Simulation summary

When a dilute solid solution of tungsten in alpha-tantalum hemicarbide is calculated with r²SCAN (remark: it replaces Ta), the solution energy at the solubility limit is 0.36 eV and the solute-induced volume change is -2.6 Å³ per solute atom.
We ran r²SCAN on a dilute solid solution of aluminum in SrPdIn₄ (Cmcm, orthorhombic) (remark: it replaces In) and found that its solution energy at the solubility limit is 0.64 eV and its solute-induced volume change is -7.0 Å³ per solute atom.
When a dilute solid solution of tantalum in L21 Co₂MnAl is calculated with r²SCAN (remark: it replaces Mn), the solution energy at the solubility limit is -0.14 eV, the solute-induced volume change is 7.3 Å³ per solute atom and the impurity magnetic moment is -0.2 μB.
When a dilute solid solution of arsenic in Sc₃Fe₂Si₃ (Cmcm, orthorhombic) is calculated with r²SCAN (remark: it replaces Si), the solution energy at the solubility limit is 0.35 eV and the solute-induced volume change is -0.2 Å³ per solute atom.
When a dilute O-for-N substitution in antiperovskite tetramanganese nitride (Pm3̄m, cubic) is calculated with r²SCAN, the solution energy at the solubility limit is 1.38 eV and the solute-induced volume change is 2.1 Å³ per solute atom.
When a dilute Nb-for-Ta substitution in delta-tantalum nitride (Fm3̄m, cubic) is calculated with r²SCAN, the solution energy at the solubility limit is 0.17 eV and the solute-induced volume change is 0.6 Å³ per solute atom.
We ran r²SCAN on a dilute solid solution of calcium in TbRhZn (Pnma, orthorhombic) (remark: it replaces Tb) and found that its solution energy at the solubility limit is 0.08 eV and its solute-induced volume change is 0.9 Å³ per solute atom.
When a dilute solid solution of gallium in L12 scandium trialuminide (Pm3̄m, cubic) is calculated with r²SCAN (remark: it replaces Al), the solution energy at the solubility limit is -0.01 eV and the solute-induced volume change is -0.8 Å³ per solute atom.